{"compound": "NiSiGe", "space_group": "F-43m, cubic", "system": "constrained to the NiAlGe lattice", "method": "optPBE-vdW", "electronic density of states near the Fermi level (within about 0.2 eV) [states/eV per atom]": 0.359, "avg. Fermi velocity v_F [10⁵ m/s]": 7.722, "maximum local spin moment [μ_B]": 0.000, "free-carrier plasma energy averaged over all directions [eV]": 6.307, "direction-averaged ρλ [10⁻¹⁶ Ω m²]": 10.41}